crystal; space group; case; functional; remark; result
HfNbC2; No. 123; -; LDA+SOC; -; "density of states within about 0.2 eV of the Fermi level 0.311 states/eV per atom; mean Fermi velocity 6.787 10⁵ m/s"
VMo3P4; No. 25; -; DFT (r2SCAN); -; density of states within about 0.2 eV of the Fermi level 0.527 states/eV per atom
TiTaW2Mo4; No. 166; -; PBE+SOC; -; density of states within about 0.2 eV of the Fermi level 0.594 states/eV per atom
B4N3Sb; No. 44; -; DFT (LDA); -; density of states within about 0.2 eV of the Fermi level 0.262 states/eV per atom
rutile NbO2; -; -; WC; -; density of states within about 0.2 eV of the Fermi level 0.491 states/eV per atom
CaOsO2Te; No. 123; -; DFT (PBE); -; "density of states within about 0.2 eV of the Fermi level 0.474 states/eV per atom; spin polarisation near the Fermi level 4.04 %; largest spin moment on one atom 0.072 μB"
InAsS4; -; isolated sheet, isotropic in-plane strain of +1%; PBE+D3; doubtful: the average over energy may be far from the value at the Fermi level itself, and can even change the other way; density of states within about 0.2 eV of the Fermi level 0.376 states/eV per atom
Pb2HgSe2Te; No. 71; -; WC; doubtful; density of states within about 0.2 eV of the Fermi level 0.293 states/eV per atom
PdCoB2; No. 31; -; DFT (LDA); -; density of states within about 0.2 eV of the Fermi level 0.453 states/eV per atom
Sr2ZrNbO6; No. 123; -; rev-vdW-DF2; -; density of states within about 0.2 eV of the Fermi level 0.224 states/eV per atom
HfTaNbC3; P3m1; -3% uniaxial strain along [0001]; PW91; -; density of states within about 0.2 eV of the Fermi level 0.265 states/eV per atom
Rb2Cu3S4; No. 69; -; AM05; -; density of states within about 0.2 eV of the Fermi level 0.873 states/eV per atom
C16 Zr2Ni; I4/mcm; +0.8% biaxial strain in the (001) plane; BLYP; -; "density of states within about 0.2 eV of the Fermi level 1.189 states/eV per atom; energy relative to the unstrained cell 1.352 meV/atom; mean in-plane stress, positive in tension 1.275 GPa"
TaVC2; No. 187; ε_[0001] = -1%, uniaxial; MS2; -; density of states within about 0.2 eV of the Fermi level 0.444 states/eV per atom
VMoS2Se2; No. 187; external pressure of 4.5 GPa; r2SCAN+rVV10; -; "density of states within about 0.2 eV of the Fermi level 0.071 states/eV per atom; spin polarisation near the Fermi level -41.86 %; largest spin moment on one atom 1.027 μB"
W3HfSi5; Cm; -; DFT (LDA); -; density of states within about 0.2 eV of the Fermi level 0.376 states/eV per atom
TiNbMo2; Imm2; -; rev-vdW-DF2; -; "density of states within about 0.2 eV of the Fermi level 0.818 states/eV per atom; mean Fermi velocity 4.565 10⁵ m/s"
TaNb2C3; No. 155; ε_[0001] = +3%, uniaxial; SCAN; -; density of states within about 0.2 eV of the Fermi level 0.773 states/eV per atom
ThSi; P63/mmc; -; DFT (r2SCAN); -; "density of states within about 0.2 eV of the Fermi level 0.198 states/eV per atom; mean Fermi velocity 3.360 10⁵ m/s"
Ni2ZnPb; No. 225; in the unit cell of Ni2ZnGe; DFT (PBE); -; "density of states within about 0.2 eV of the Fermi level 0.371 states/eV per atom; mean Fermi velocity 8.246 10⁵ m/s; largest spin moment on one atom 0.000 μB"
InCuSn2; No. 51; in the unit cell of AuCuSn2; RPBE; -; density of states within about 0.2 eV of the Fermi level 0.416 states/eV per atom
CuSe; No. 129; biaxially strained by +2.4% in the (001) plane, cell otherwise fixed; PBE+D3; -; "density of states within about 0.2 eV of the Fermi level 0.760 states/eV per atom; energy relative to the unstrained cell 6.780 meV/atom; mean in-plane stress, positive in tension 2.270 GPa"
bcc Zr; -; -; rSCAN; -; "density of states within about 0.2 eV of the Fermi level 1.751 states/eV per atom; mean Fermi velocity 4.127 10⁵ m/s"
Ni3In2Bi2; No. 12; -; DFT (r2SCAN); -; density of states within about 0.2 eV of the Fermi level 0.474 states/eV per atom